Calculated properties

compound  theory  Mo–C bond length in the adsorbate [Å]  C–O bond length in the adsorbate [Å]
Mo(CO)₆ on Si-terminated h-MoSi₂(101̄1)  rev-vdW-DF2  2.06  1.15